{"compound": "amorphous Si3N4 film surface with NH2 and NH site densities of 4.3 and 4.3 nm⁻², respectively", "system": "dicarbonyl(cyclopentadienyl)cobalt adsorbed, A = 1.16 nm² per cell", "method": "ωB97M-V//r2SCAN+rVV10", "remark": "not checked against measurements; one patch of a glass that a learned potential made; the slab has a lower form", "non-dissociative adsorption energy (negative if bound) [eV]": -0.77}
{"compound": "clean (0001) facet of Ru", "system": "H2 adsorbed on a full inhibitor layer of HCOOH (bound by HCOOH → CHO2* + ½ H2; 7.6 per nm²), A = 1.57 nm² per cell", "method": "optB88-vdW//r2SCAN+rVV10", "remark": "r2SCAN+rVV10 missed its lab check on layers' densities and losses", "non-dissociative adsorption energy (negative if bound) [eV]": -0.18}
{"compound": "OH-terminated amorphous SiO2 (4.1 OH nm⁻²)", "system": "MoF6 adsorbed on a full inhibitor layer of (dimethylamino)trimethylsilane (bound by SiMe3(NMe2) + H* → SiC3H9* + C2H7N; 2.8 per nm²), less one molecule per cell,, A = 1.45 nm² per cell", "method": "HSE06-D3(BJ)//r2SCAN+rVV10", "remark": "not checked against measurements; one patch of a glass that a learned potential made; the slab has a lower form", "non-dissociative adsorption energy (negative if bound) [eV]": -0.45}
{"compound": "OH-terminated amorphous HfO2 (6.7 OH nm⁻²)", "system": "TiCl4 adsorbed, A = 1.19 nm² per cell", "method": "r2SCAN+rVV10", "remark": "not checked against measurements; includes a surface proton's move; one patch of a glass that a learned potential made; the adsorbed molecule has a nearly broken bond", "non-dissociative adsorption energy (negative if bound) [eV]": -2.24}
{"compound": "clean (110) facet of Mo", "system": "tetrakis(dimethylamido)molybdenum adsorbed on a full inhibitor layer of aniline (bound by aniline → C6H6N* + ½ H2; 2.6 per nm²), A = 1.54 nm² per cell", "method": "optB88-vdW//r2SCAN+rVV10", "remark": "not checked against measurements", "non-dissociative adsorption energy (negative if bound) [eV]": -0.90}
{"compound": "amorphous Al2O3 with 7.2 OH per nm²", "system": "MoCl5 adsorbed on a full inhibitor layer of benzotriazole (bound by benzotriazole + OH* → C6H4N3* + H2O; 3.6 per nm²), less one molecule per cell,, 1.11 nm² cell", "method": "optB88-vdW//r2SCAN+rVV10", "remark": "not checked against measurements; one patch of a glass that a learned potential made; the slab has a lower form", "non-dissociative adsorption energy (negative if bound) [eV]": -1.64}
{"compound": "bare W(110)", "system": "tetrakis(dimethylamido)hafnium adsorbed on a full inhibitor layer of 1,2,4-triazole (bound by triazole → C2H3N3*; 2.7 per nm²), 1.48 nm² cell", "method": "r2SCAN+rVV10", "remark": "not checked against measurements", "non-dissociative adsorption energy (negative if bound) [eV]": -1.30}
{"compound": "pristine TiN(100)", "system": "MoOCl4 adsorbed on a full inhibitor layer of butylphosphonic acid (bound by BuPO3H2 → PC4H10O3* + ½ H2; 5.6 per nm²), A = 1.78 nm² per cell", "method": "optB88-vdW//r2SCAN+rVV10", "remark": "not checked against measurements; the adsorbed precursor is ionized, so this holds only at about one per cell", "non-dissociative adsorption energy (negative if bound) [eV]": -1.42}
{"compound": "clean (111) facet of Cu", "system": "bis(ethylcyclopentadienyl)ruthenium adsorbed on a full inhibitor layer of 1,3-dimethylimidazol-2-ylidene (bound by IMe → C5H7N2* + ½ H2; 3.4 per nm²), less one molecule per cell,, A = 1.48 nm² per cell", "method": "optB88-vdW//r2SCAN+rVV10", "remark": "not checked against measurements", "non-dissociative adsorption energy (negative if bound) [eV]": -1.03}
{"compound": "amorphous Ta2O5 with 4.7 OH per nm²", "system": "bis(ethylcyclopentadienyl)ruthenium adsorbed on a full inhibitor layer of butanethiol (bound by BuSH + OH* → C4H9S* + H2O; 3.1 per nm²), 1.27 nm² cell", "method": "optB88-vdW//r2SCAN+rVV10", "remark": "not checked against measurements; one patch of a glass that a learned potential made; the slab has a lower form", "non-dissociative adsorption energy (negative if bound) [eV]": -1.07}
{"compound": "clean NiSi(010) facet (space group No. 62 in the Pnma setting, shortest lattice vector b)", "system": "H2 adsorbed, A = 1.13 nm² per cell", "method": "rev-vdW-DF2//r2SCAN+rVV10", "remark": "not checked against measurements; the slab has a lower form", "non-dissociative adsorption energy (negative if bound) [eV]": -0.17}